DFT results

Mg2AlTaN4 (Pmn21), absolute temperature 300 K by r2SCAN → cutoff frequency for 50% of the phonon heat transport in 100 nm grains 109 1/cm, cutoff frequency for 90% of the phonon heat transport in 100 nm grains 310 1/cm
La(CN2)F (P21/m), absolute temperature 300 K by r2SCAN → cutoff frequency for 50% of the phonon heat transport in 100 nm grains 68 1/cm, cutoff frequency for 90% of the phonon heat transport in 100 nm grains 232 1/cm
Zn2SnSiAs4 (I-42m), absolute temperature 300 K by r2SCAN → cutoff frequency for 50% of the phonon heat transport in 100 nm grains 65 1/cm, cutoff frequency for 90% of the phonon heat transport in 100 nm grains 157 1/cm
BaSrZn2F8 (I-4), absolute temperature 300 K by r2SCAN → cutoff frequency for 50% of the phonon heat transport in 100 nm grains 44 1/cm, cutoff frequency for 90% of the phonon heat transport in 100 nm grains 173 1/cm
SrVO(PO4) (C2/c), absolute temperature 300 K by r2SCAN+U → cutoff frequency for 50% of the phonon heat transport in 100 nm grains 106 1/cm, cutoff frequency for 90% of the phonon heat transport in 100 nm grains 515 1/cm
ZnPtIrO6 (P-31c), at 300 K by r2SCAN → cutoff frequency for 50% of the phonon heat transport in 100 nm grains 80 1/cm, cutoff frequency for 90% of the phonon heat transport in 100 nm grains 255 1/cm
W3MoSe4S4 (P-6m2), absolute temperature 600 K by r2SCAN+rVV10 → cutoff frequency for 50% of the phonon heat transport in 100 nm grains 99 1/cm, cutoff frequency for 90% of the phonon heat transport in 100 nm grains 142 1/cm
sodalite-type Li4Be3(AsO4)3Cl, absolute temperature 600 K by r2SCAN → cutoff frequency for 50% of the phonon heat transport in 100 nm grains 68 1/cm, cutoff frequency for 90% of the phonon heat transport in 100 nm grains 138 1/cm
Mg2TaN3 (C2/c), absolute temperature 600 K by r2SCAN → cutoff frequency for 50% of the phonon heat transport in 100 nm grains 90 1/cm, cutoff frequency for 90% of the phonon heat transport in 100 nm grains 320 1/cm
SrZnCoF6 (P-31c), absolute temperature 300 K by r2SCAN+U → cutoff frequency for 50% of the phonon heat transport in 100 nm grains 58 1/cm, cutoff frequency for 90% of the phonon heat transport in 100 nm grains 147 1/cm
LaMn2SiN (Cmcm), absolute temperature 300 K by r2SCAN → cutoff frequency for 50% of the phonon heat transport in 100 nm grains 88 1/cm, cutoff frequency for 90% of the phonon heat transport in 100 nm grains 201 1/cm
PdSiSe3 (C2/m), absolute temperature 600 K by r2SCAN+rVV10 → cutoff frequency for 50% of the phonon heat transport in 100 nm grains 60 1/cm, cutoff frequency for 90% of the phonon heat transport in 100 nm grains 131 1/cm
ZnFe(CO3)2 (P-1), absolute temperature 300 K by r2SCAN+U → cutoff frequency for 50% of the phonon heat transport in 100 nm grains 104 1/cm, cutoff frequency for 90% of the phonon heat transport in 100 nm grains 249 1/cm
Ag2Al2Se3S (C2), at 300 K by r2SCAN → cutoff frequency for 50% of the phonon heat transport in 100 nm grains 41 1/cm, cutoff frequency for 90% of the phonon heat transport in 100 nm grains 349 1/cm
Sr2AlSbTe5 (Cmc21), absolute temperature 300 K by r2SCAN+rVV10 → cutoff frequency for 50% of the phonon heat transport in 100 nm grains 38 1/cm, cutoff frequency for 90% of the phonon heat transport in 100 nm grains 111 1/cm
γ-sodium aluminate, absolute temperature 600 K by r2SCAN → cutoff frequency for 50% of the phonon heat transport in 100 nm grains 89 1/cm, cutoff frequency for 90% of the phonon heat transport in 100 nm grains 486 1/cm
Sr2YFeO5 (Cmc21), absolute temperature 300 K by r2SCAN+U → cutoff frequency for 50% of the phonon heat transport in 100 nm grains 83 1/cm, cutoff frequency for 90% of the phonon heat transport in 100 nm grains 237 1/cm
Sm2US5 (Pnma), absolute temperature 300 K by r2SCAN → cutoff frequency for 50% of the phonon heat transport in 100 nm grains 46 1/cm, cutoff frequency for 90% of the phonon heat transport in 100 nm grains 122 1/cm
Cu2BeSiS4 (I-42m), absolute temperature 300 K by r2SCAN → cutoff frequency for 50% of the phonon heat transport in 100 nm grains 79 1/cm, cutoff frequency for 90% of the phonon heat transport in 100 nm grains 181 1/cm
CaCrO(AsO4) (C2/c), absolute temperature 600 K by r2SCAN+U → cutoff frequency for 50% of the phonon heat transport in 100 nm grains 91 1/cm, cutoff frequency for 90% of the phonon heat transport in 100 nm grains 466 1/cm
Al2SiTe (I-42d), at 300 K by r2SCAN+rVV10 → cutoff frequency for 50% of the phonon heat transport in 100 nm grains 67 1/cm, cutoff frequency for 90% of the phonon heat transport in 100 nm grains 149 1/cm
Na2MnCr2Se6 (C2/m), absolute temperature 300 K by r2SCAN → cutoff frequency for 50% of the phonon heat transport in 100 nm grains 75 1/cm, cutoff frequency for 90% of the phonon heat transport in 100 nm grains 163 1/cm
perovskite CsCaH3 (Pm-3m), at 300 K by r2SCAN → cutoff frequency for 50% of the phonon heat transport in 100 nm grains 143 1/cm, cutoff frequency for 90% of the phonon heat transport in 100 nm grains 173 1/cm
AlSiS (R-3m), at 300 K by r2SCAN+rVV10 → cutoff frequency for 50% of the phonon heat transport in 100 nm grains 125 1/cm, cutoff frequency for 90% of the phonon heat transport in 100 nm grains 208 1/cm